{"compound": "AlSiSb", "space_group": "No. 164", "method": "r2SCAN+rVV10", "density of electronic states g(E) within roughly 0.2 eV on either side of the Fermi level [states/eV per atom]": 0.036}
{"compound": "V6GePb", "space_group": "No. 200", "system": "6 GPa", "method": "r2SCAN+rVV10", "density of electronic states g(E) within roughly 0.2 eV on either side of the Fermi level [states/eV per atom]": 1.433}